Computed values

Task: estimate the derived from harmonic phonons (r2SCAN+U, with PBEsol+U's Born charges) result for Li₂CrO₃ [C2/m].
Answer: harmonic heat capacity per volume at 298 K by r2SCAN+U 3.61 MJ/(m³·K)

Task: estimate the r2SCAN+U result for CrO₂ [Pbcn].
Answer: harmonic heat capacity per volume at 298 K by r2SCAN+U 3.19 MJ/(m³·K)

Q: What does derived from harmonic phonons (r2SCAN+U, with PBEsol+U's Born charges) give for LiNiPO4 [Cmcm]?
A: The harmonic heat capacity per volume at 298 K by r2SCAN+U is 2.89 MJ/(m³·K).

Task: estimate the derived from harmonic phonons (r2SCAN+U, with PBEsol+U's Born charges) result for Li₃CrF₆ [Pna2₁].
Answer: harmonic heat capacity per volume at 298 K by r2SCAN+U 3.35 MJ/(m³·K)